First-principles data

α-quartz silicon(IV) oxide (P3$_2$21, #154), Cu-C pair (Cu$_{i}$–C$_{O}$), charge +1, spin 1, about C1 symmetry, nucleus: O with 2 Si at 1.65 to 1.66 Å and 1 Cu at 2.11 Å, 3.56 Å from the atom with the most spin by DD-PBE0 on HSE06 geometries (remark: the ground state is unsure; the sign means little, as η is near 1) => ¹⁷O NQCC -4.84 MHz
phosphosilicate glass with one P to eight Si (modelled as Si32P4O74), one HCl molecule, at one cell's bottleneck, in a ring of 8 Si and 8 O atoms, centred 2.17 Å from the nearest atom of the undisturbed glass, closest contact H to O 2.29 Å, at the transition state by r²SCAN+rVV10 (remark: the glass is a bond-switching model; for the intact gas, which may also react with the glass) => harmonic vibrational frequency of the guest's highest mode with the glass atoms frozen 2750 cm^-1, 2nd highest guest harmonic frequency in the frozen-host approximation 440 cm^-1, harmonic vibrational frequency of the guest's 3rd highest mode with the glass atoms frozen 350 cm^-1, rigid-host harmonic frequency ω of guest mode 4 (in descending order of frequency) 250 cm^-1, rigid-host harmonic frequency ω of guest mode 5 (in descending order of frequency) 180 cm^-1
amorphous InGaZnO4, O atom (bonded to 1 Ga and 2 Zn; 3.66 Å from the defect) at interstitial H (charge -1; as a hydroxyl; nearest metals Ga at 2.2 Å, Zn at 2.3 Å, Ga at 2.7 Å, Ga at 2.7 Å and In at 3.0 Å) by r2SCAN (remark: not checked against measurements; a learned potential made the glass; metals trap two of the electrons, and in HSE06 such forms are almost never as stable as charge +1; without the cell's charged background, about 0.2 eV higher per unit of positive charge; with the core hole its sign may differ) => initial-state O 1s core-level binding energy shift relative to the O average in the defect-free film -0.50 eV, initial-state ΔBE(O 1s) vs. the same atom without the defect 0.05 eV
Si (elemental silicon) (Fd$\bar{3}$m, #227), compressive loading in the [110] direction, uniaxial stress state by r2SCAN => Si–Si bond length (most elongated bond, 10% compressive strain) 2.342 Å, Si–Si bond length (most elongated bond, 12% compressive strain) 2.336 Å, Si–Si bond length (most elongated bond, 14% compressive strain) 2.330 Å, Si–Si bond length (most elongated bond, 15% compressive strain) 2.328 Å, Si–Si bond length (most elongated bond, 16% compressive strain) 2.326 Å
CN adsorbed on Ru(0001) precovered with 5.9 N per nm², 1.02 nm² cell by RPBE//rev-vdW-DF2 (remark: the same calculation in rev-vdW-DF2 missed its lab check on clean surfaces) => E$_f$ [CH$_4$(g)/NH$_3$(g)/H$_2$(g) reference] 2.99 eV, ΔE$_{ads}$ relative to the clean surface (positive = weaker adsorption) 0.69 eV
a-InGaZnO (In:Ga:Zn = 1:3:6), O atom (neighbours Ga at 1.89 Å (which has 4 O), Ga at 1.91 Å (4 O), Zn at 2.06 Å (5 O), Zn at 2.11 Å (4 O)), quenched sample no. 1, free of defects by LAK ΔSCF on r²SCAN geometries (remark: not checked against measurements; a learned potential made the glass) => ΔBE(O 1s) relative to the O mean in the defect-free film 0.58 eV
gas-phase dissociative electron attachment e⁻ + Ti(NMe2)(OH)2 → Ti(NMe2)(OH) + OH⁻ by B2GP-PLYP-D3(BJ)//ωB97X-D3(BJ) (remark: not checked against measurements) => thermodynamic threshold energy at 0 K 3.57 eV
m-zirconium(IV) oxide, interstitial Zr (Zr$_{i}$), charge +1, spin 1/2, about C1 symmetry, nucleus: Zr with 7 O at 2.06 to 2.33 Å and 1 Zr at 2.57 Å, 2.57 Å from the atom with the most spin by DD-PBE0 on HSE06 geometries (remark: hardly checked against measurements for such a metal; the orbital term is left out, and may be large; the isotropic part lacks core polarization) => b(⁹¹Zr) (axial hf coupling, A∥ = a + 2b) 2.39 MHz
attack by the O atom of aqueous NH$_2$OH on SnO$_2$ (modeled by the Sn(OH)$_3$-OSn(OH)$_3$ cluster) with rupture of the Sn–O bond, extra explicit waters: 3, etchant: 1 M, path: new group binds to the metal first by r²SCAN-D4/SMD//B3LYP-D4 (remark: this method missed its lab check; no saddle was found, so a constrained structure stands in for it; includes the metal's uptake of water; the metal may hold too few waters; forms with a further bridge, which can be much lower, were left out) => G(TS4) − G(separated reactants) for Sn-O cleavage at 25 °C -60.2 kJ/mol
non-crystalline HfO$_2$ with 6.7 surface OH groups per square nanometer, HfCl4 adsorbed on a full inhibitor layer of 3-hexyne (bound by hexyne + H* → C6H11*; 2.5 per nm²), less one molecule per cell,, 1.19 nm² supercell by rev-vdW-DF2//r²SCAN+rVV10 (remark: not checked against measurements; one patch of a glass that a learned potential made) => non-dissociative adsorption energy (negative if bound) -1.43 eV
Al(CH$_3$)F* dissociation into AlF* and CH$_3$* on Mo(321) by RPBE//rev-vdW-DF2 => barrier height from the adsorbed reactant to the transition state 0.05 eV
Al$_7$BN$_8$ (Cm, #8), Sn atom occupying a B lattice site (Sn$_{B}$), ordered compound, μ$_i$ set to the pure elements by rev-vdW-DF2 with HSE06 band edges (remark: not converged with the cell's size; not checked against measurements) => defect formation enthalpy with the Fermi energy at midgap 1.61 eV, preferred defect charge q with the electron chemical potential at mid-gap 1 e
CaF$_2$ (calcium difluoride) (Fm$\bar{3}$m, #225), cleavage along the (111) plane, fluorite lattice, both fracture surfaces ending in F layers, originally 1.57 Å apart by r2SCAN (remark: on a k-mesh that may miss the band edges) => computed bandgap at a rigid opening displacement of 0.15 Å 7.98 eV, computed bandgap at a rigid opening displacement of 0.3 Å 7.91 eV, computed bandgap at a rigid opening displacement of 0.36 Å 7.88 eV, computed bandgap at a rigid opening displacement of 0.45 Å 7.83 eV, computed bandgap at a rigid opening displacement of 0.6 Å 7.74 eV, computed bandgap at a rigid opening displacement of 0.8 Å 7.62 eV
free-standing α-PbO$_2$-type (Pbcn) TiO$_2$(001) slab with 7 cation layers, indices in the a, b, c = 4.5, 5.5, 4.9 Å setting, adsorbate-free by r²SCAN+rVV10 (remark: the same calculation in HSE06 missed its lab check; the k-mesh can miss a band edge) => ionisation potential from the bulk valence band maximum averaged over the two faces 7.42 eV
PtCl2 adsorbed at the (011) face of PtSi with Si termination (axis convention b < a < c) by rev-vdW-DF2 => ΔE$_{ZPE}$ upon adsorption 0.01 eV, net atoms-in-molecules (AIM) charge of the adsorbate -1.49 e, adsorbate-induced work function change, one adsorbate per 1.58 nm² 0.56 eV, upper end of the adsorbate's harmonic vibrational spectrum 349 cm^-1
β-Si3N4(0001) with 6.0 OH and 6.0 NH per nm², etch step (*N)2SiF2 + HF(g) → (*N)SiF3 + *NH (HF breaking the Si-N back bond; once the site has reacted with 1 HF; the site also has a dative bond to *NH2), 1.50 nm² cell by HSE06-D3(BJ)//r²SCAN+rVV10 (remark: one edge is a state of the slab's back; the surface is metastable, as it has a lower form) => computed electronic gap of the starting thin slab model, counting surface states 5.03 eV, vacuum-aligned HOMO level of the starting slab -7.04 eV, pre-reaction lowest unoccupied energy level of the slab with respect to vacuum -2.01 eV, computed HOMO–LUMO gap of the thin slab with the reaction products adsorbed, including surface states 5.00 eV
non-crystalline Al$_2$O$_3$ with 7.2 surface OH groups per square nanometer, reaction Mo(CO)6 → Mo(CO)5* + CO at a full inhibitor layer of iodoethane (bound by EtI + H* → C2H5* + HI; 4.5 per nm²), less one molecule per cell,, 1.11 nm² supercell by r²SCAN+rVV10 (remark: not checked against measurements; an unconfirmed saddle; one patch of a glass that a learned potential made; the slab has a lower form) => transition-state energy relative to the separated reactants 0.75 eV, barrier height measured from the adsorbed state 1.34 eV
interstitial C at the coincidence interface of C54 TiSi2(001) with bcc Ta(110), area per solute atom 1.18 nm², surface unit cell ratio 6:15, rotation angle 10.7°, Ta strain 1.6% and 0.2%, axis convention a < b < c by r2SCAN (remark: this method missed its lab check; an idealized interface, with no sites tried inside the Ta; the conductor would break within itself first) => change in Griffith work of interfacial separation per solute atom (Rice-Wang, negative if embrittling), solute on the TiSi$_2$ fracture surface 0.95 eV, change in Griffith work of interfacial separation due to the solute, per unit area, solute on the TiSi$_2$ free surface after cleavage 0.13 J m-2
clean Si(001)-2x1, reaction PH3(g) → PH2* + H* (dissociative adsorption) at neighbouring atoms of two dimers in one row (bare Ge and bare Ge), 2.36 nm² surface cell by rev-vdW-DF2//r²SCAN+rVV10 (remark: r2SCAN+rVV10 missed its lab check on barriers; a higher saddle may lie on the way; the path was followed in a higher electronic state) => transition-state energy relative to the separated reactants -0.06 eV, reverse barrier 0.97 eV
fluorinated wurtzite ZnO(10-10), with 11.9 F per nm², reaction Zn(acac)* + F* + Sn(acac)2(g) → Zn(acac)2* + SnF(acac)(g) at a top Zn atom (originally bonded to 4 F and 1 O), 1.34 nm² cell by ωB97M-V//r²SCAN+rVV10 (remark: not checked against measurements; crowded by its periodic images; the surface is metastable, as it has a lower form) => ΔE$_{uptake}$ of the ligand -0.83 eV
neutral H atom interacting with a neutral Ru atom in vacuum, lowest unrestricted SCF solution located by scalar-relativistic r²SCAN => ⟨S**2⟩ at r = 0.6 Å 3.75, ⟨S**2⟩ at r = 0.7 Å 3.75, ⟨S**2⟩ at r = 0.8 Å 3.75, ⟨S**2⟩ at r = 0.9 Å 3.75, ⟨S**2⟩ at r = 1 Å 3.75, ⟨S**2⟩ at r = 1.1 Å 3.75
tetragonal (P42/nmc) ZrO2 with Y on 12.5% of the cation sites, Ge on 6.25% of the cation sites and compensating vacancies on 3.12% of the O sites, stress-free, one quasi-random Zr26Y4Ge2O62 cell by LDA (remark: not checked against measurements) => min(a$_{pc}$, b$_{pc}$, c$_{pc}$) 5.052 Å, b$_{pc}$ (a$_{pc}$ ≤ b$_{pc}$ ≤ c$_{pc}$) 5.076 Å, length of the longest pseudocubic cell edge 5.093 Å
h-boron nitride, La atom occupying a B lattice site (La$_{B}$) by r²SCAN+rVV10 with HSE06 band edges (remark: the carriers may be the host's own) => ZPL position for electron capture by a center of charge +1 4.52 eV, relaxation energy for electron capture in charge state +1 0.64 eV, average phonon energy ⟨ħω⟩ for electron trapping at a defect of charge +1 104 meV, classical energy barrier to non-radiative electron capture by the defect in charge state +1 5.94 eV, luminescence band width at 300 K for capture of an electron by the defect with charge +1 0.62 eV
borophosphosilicate glass with three B and two P to 14 Si (modelled as Si28B6P4O75), one Cl2 molecule, at one cell's bottleneck, in a ring of 11 Si, 2 B, 1 P and 14 O atoms, centred 1.82 Å from the nearest atom of the undisturbed glass, closest contact Cl to O 2.68 Å by transition-state theory on r²SCAN+rVV10 (remark: not checked against measurements; the glass is a bond-switching model; may hold only below about 10^5 Pa; uncertain by an order of magnitude or more; a real film may be far more permeable) => log10 permeability coefficient (mol m⁻¹ s⁻¹ Pa⁻¹) for that cell at 25 °C, dilute gas -34.1